borophosphosilicate glass with three B and two P to 14 Si (modelled as Si28B6P4O75), one Cl2 molecule, at one cell's bottleneck, in a ring of 6 Si, 1 B, 1 P and 8 O atoms, centred 1.83 Å from the nearest atom of the undisturbed glass, closest contact Cl to O 2.69 Å, at the transition state
functional: r2SCAN+rVV10
remark: the glass is a bond-switching model; a lower path may be missing
harmonic vibrational frequency of the guest's highest mode with the glass atoms frozen: 550 1/cm
2nd highest harmonic frequency from the guest-only partial Hessian: 230 1/cm
harmonic vibrational frequency of the guest's 3rd highest mode with the glass atoms frozen: 180 1/cm
4th highest harmonic vibrational wavenumber of the guest in the rigid glass: 160 1/cm
5th highest harmonic vibrational wavenumber of the guest in the rigid glass: 100 1/cm

amorphous Si46N32C26H28 (SiCN:H, [H] = 21 at.%), one Xe atom, most stable site in a single supercell, center 2.56 Å from the nearest unperturbed host atom, shortest guest–host distance d(Xe–H) = 2.65 Å, static
functional: r2SCAN+rVV10
remark: the glass is a bond-switching model
harmonic vibrational frequency of the guest's highest mode with the glass atoms frozen: 70 1/cm
2nd highest harmonic frequency from the guest-only partial Hessian: 50 1/cm
harmonic vibrational frequency of the guest's 3rd highest mode with the glass atoms frozen: 30 1/cm

organosilicate glass (SiCOH) in porous form (methyl:Si = 2:3, cell formula Si27C18O45H54), one NH3 molecule, transition state at a single cell's bottleneck: centre to nearest atom of the empty glass 2.69 Å, shortest guest–glass separation H···O 2.36 Å
functional: r2SCAN+rVV10
remark: the glass is a bond-switching model; the top is approximate, as no saddle converged
7th highest harmonic vibrational wavenumber of the guest in the rigid glass: 260 1/cm
8th highest harmonic vibrational wavenumber of the guest in the rigid glass: 150 1/cm
9th highest harmonic vibrational wavenumber of the guest in the rigid glass: 110 1/cm
10th highest harmonic vibrational wavenumber of the guest in the rigid glass: 90 1/cm

amorphous silicon oxycarbide with 9% C and no H (modelled as Si42C10O64), one Ar atom, at one cell's bottleneck, in a ring of 9 Si and 9 O atoms, centred 2.46 Å from the nearest atom of the undisturbed glass, closest contact Ar to O 2.61 Å, at the transition state
functional: r2SCAN+rVV10
remark: the glass is a bond-switching model
harmonic vibrational frequency of the guest's highest mode with the glass atoms frozen: 210 1/cm
2nd highest harmonic frequency from the guest-only partial Hessian: 140 1/cm

glassy SiO2, one CO molecule, most stable site in a single supercell, center 3.26 Å from the nearest unperturbed host atom, shortest guest–host distance d(C–O) = 3.16 Å, static
functional: r2SCAN+rVV10
remark: a learned potential made the glass
harmonic vibrational frequency of the guest's highest mode with the glass atoms frozen: 2190 1/cm
2nd highest harmonic frequency from the guest-only partial Hessian: 130 1/cm
harmonic vibrational frequency of the guest's 3rd highest mode with the glass atoms frozen: 80 1/cm
4th highest harmonic vibrational wavenumber of the guest in the rigid glass: 70 1/cm
5th highest harmonic vibrational wavenumber of the guest in the rigid glass: 40 1/cm
6th highest harmonic vibrational wavenumber of the guest in the rigid glass: 30 1/cm

amorphous SiO2 with one OH group to six Si (modelled as Si36O75H6), one HF molecule, at one cell's lowest site, centred 2.06 Å from the nearest atom of the undisturbed glass, closest contact H to O 1.59 Å, at rest
functional: r2SCAN+rVV10
remark: the glass is a bond-switching model
harmonic vibrational frequency of the guest's highest mode with the glass atoms frozen: 3190 1/cm
2nd highest harmonic frequency from the guest-only partial Hessian: 920 1/cm
harmonic vibrational frequency of the guest's 3rd highest mode with the glass atoms frozen: 790 1/cm
4th highest harmonic vibrational wavenumber of the guest in the rigid glass: 230 1/cm
5th highest harmonic vibrational wavenumber of the guest in the rigid glass: 170 1/cm
6th highest harmonic vibrational wavenumber of the guest in the rigid glass: 130 1/cm

glassy Al2O3, one H2O molecule, most stable site in a single supercell, center 1.75 Å from the nearest unperturbed host atom, shortest guest–host distance d(H–O) = 1.36 Å, static
functional: r2SCAN+rVV10
remark: a learned potential made the glass; bonds of the glass change; for the intact gas, which may also react with the glass
7th highest harmonic vibrational wavenumber of the guest in the rigid glass: 670 1/cm
8th highest harmonic vibrational wavenumber of the guest in the rigid glass: 450 1/cm
9th highest harmonic vibrational wavenumber of the guest in the rigid glass: 350 1/cm

methylated silica glass (SiCOH) with equal numbers of methyl groups and Si atoms (simulation cell Si22C22O33H66), one H2 molecule, static, min.-energy site, 1 cell, d(center–nearest atom) = 2.7 Å in pristine glass, min. contact d(H···H) = 2.54 Å
functional: r2SCAN+rVV10
remark: the glass is a bond-switching model
harmonic vibrational frequency of the guest's highest mode with the glass atoms frozen: 4360 1/cm
2nd highest harmonic frequency from the guest-only partial Hessian: 240 1/cm
harmonic vibrational frequency of the guest's 3rd highest mode with the glass atoms frozen: 200 1/cm
4th highest harmonic vibrational wavenumber of the guest in the rigid glass: 200 1/cm
5th highest harmonic vibrational wavenumber of the guest in the rigid glass: 120 1/cm

PSG with a 1:8 P:Si atomic ratio (modeled as Si32P4O74), one H2 molecule, most stable site in a single supercell, center 3.02 Å from the nearest unperturbed host atom, shortest guest–host distance d(H–O) = 2.79 Å, static
functional: r2SCAN+rVV10
remark: the glass is a bond-switching model
harmonic vibrational frequency of the guest's highest mode with the glass atoms frozen: 4350 1/cm
2nd highest harmonic frequency from the guest-only partial Hessian: 250 1/cm
harmonic vibrational frequency of the guest's 3rd highest mode with the glass atoms frozen: 210 1/cm
4th highest harmonic vibrational wavenumber of the guest in the rigid glass: 180 1/cm
5th highest harmonic vibrational wavenumber of the guest in the rigid glass: 130 1/cm
6th highest harmonic vibrational wavenumber of the guest in the rigid glass: 120 1/cm

amorphous SiO_x (x = 1.75) in a supercell of composition Si40O70, one H2O molecule, at the transition state in the bottleneck of one simulation cell, within a ring of 7 Si and 5 O, centered 1.97 Å from the nearest atom of the unperturbed glass, shortest contact H···O 2.16 Å
functional: r2SCAN+rVV10
remark: the glass is a bond-switching model
7th highest harmonic vibrational wavenumber of the guest in the rigid glass: 340 1/cm
8th highest harmonic vibrational wavenumber of the guest in the rigid glass: 280 1/cm

amorphous SiBCN network in which 8% of the atoms are hydrogen (simulation cell Si28B24N54C8H10), one N2 molecule, most stable site in a single supercell, center 3.09 Å from the nearest unperturbed host atom, shortest guest–host distance d(N–H) = 2.66 Å, static
functional: r2SCAN+rVV10
remark: the glass is a bond-switching model; bonds of the glass change; for the intact gas, which may also react with the glass; counted from a lower form of the glass
harmonic vibrational frequency of the guest's highest mode with the glass atoms frozen: 2480 1/cm
2nd highest harmonic frequency from the guest-only partial Hessian: 180 1/cm
harmonic vibrational frequency of the guest's 3rd highest mode with the glass atoms frozen: 140 1/cm
4th highest harmonic vibrational wavenumber of the guest in the rigid glass: 100 1/cm
5th highest harmonic vibrational wavenumber of the guest in the rigid glass: 70 1/cm

a-C:H (36 at.% H, C96H54), one CH4 molecule, static, min.-energy site, 1 cell, d(center–nearest atom) = 2.8 Å in pristine glass, min. contact d(H···H) = 2.33 Å
functional: r2SCAN+rVV10
remark: the glass is a bond-switching model
13th highest harmonic vibrational wavenumber of the guest in the rigid glass: 110 1/cm
14th highest harmonic vibrational wavenumber of the guest in the rigid glass: 90 1/cm

glassy HfO2, one N2 molecule, transition state at a single cell's bottleneck: centre to nearest atom of the empty glass 1.35 Å, shortest guest–glass separation N···O 2.12 Å
functional: r2SCAN+rVV10
remark: a learned potential made the glass; bonds of the glass change; for the intact gas, which may also react with the glass; the gas reacts beyond the saddle; a lower path may be missing
harmonic vibrational frequency of the guest's highest mode with the glass atoms frozen: 2150 1/cm
2nd highest harmonic frequency from the guest-only partial Hessian: 550 1/cm
harmonic vibrational frequency of the guest's 3rd highest mode with the glass atoms frozen: 460 1/cm
4th highest harmonic vibrational wavenumber of the guest in the rigid glass: 370 1/cm
5th highest harmonic vibrational wavenumber of the guest in the rigid glass: 260 1/cm

amorphous MgSiO3, one H2 molecule, at one cell's bottleneck, in a ring of 1 Mg, 4 Si and 5 O atoms, centred 1.74 Å from the nearest atom of the undisturbed glass, closest contact H to O 2.10 Å, at the transition state
functional: r2SCAN+rVV10
remark: a learned potential made the glass
harmonic vibrational frequency of the guest's highest mode with the glass atoms frozen: 4450 1/cm
2nd highest harmonic frequency from the guest-only partial Hessian: 1020 1/cm
harmonic vibrational frequency of the guest's 3rd highest mode with the glass atoms frozen: 770 1/cm
4th highest harmonic vibrational wavenumber of the guest in the rigid glass: 680 1/cm
5th highest harmonic vibrational wavenumber of the guest in the rigid glass: 550 1/cm

glassy Si4O5N2, one CO2 molecule, transition state, bottleneck of one cell, ring atoms: 8 Si, 4 N and 4 O, center to nearest atom of unperturbed glass: 1.93 Å, shortest contact: 2.29 Å for C–O
functional: r2SCAN+rVV10
remark: a learned potential made the glass; for the intact gas, which may also react with the glass
harmonic vibrational frequency of the guest's highest mode with the glass atoms frozen: 2400 1/cm
2nd highest harmonic frequency from the guest-only partial Hessian: 1350 1/cm
harmonic vibrational frequency of the guest's 3rd highest mode with the glass atoms frozen: 630 1/cm
4th highest harmonic vibrational wavenumber of the guest in the rigid glass: 560 1/cm
5th highest harmonic vibrational wavenumber of the guest in the rigid glass: 360 1/cm
6th highest harmonic vibrational wavenumber of the guest in the rigid glass: 310 1/cm

glassy Ga2O3, one H2O molecule, transition state at a single cell's bottleneck: centre to nearest atom of the empty glass 1.86 Å, shortest guest–glass separation H···O 1.37 Å
functional: r2SCAN+rVV10
remark: a learned potential made the glass; for the intact gas, which may also react with the glass; the gas reacts beyond the saddle; one of the path's saddles is unconfirmed, so the barrier may be too low
harmonic vibrational frequency of the guest's highest mode with the glass atoms frozen: 3350 1/cm
2nd highest harmonic frequency from the guest-only partial Hessian: 2420 1/cm
harmonic vibrational frequency of the guest's 3rd highest mode with the glass atoms frozen: 1700 1/cm
4th highest harmonic vibrational wavenumber of the guest in the rigid glass: 1170 1/cm
5th highest harmonic vibrational wavenumber of the guest in the rigid glass: 950 1/cm
6th highest harmonic vibrational wavenumber of the guest in the rigid glass: 740 1/cm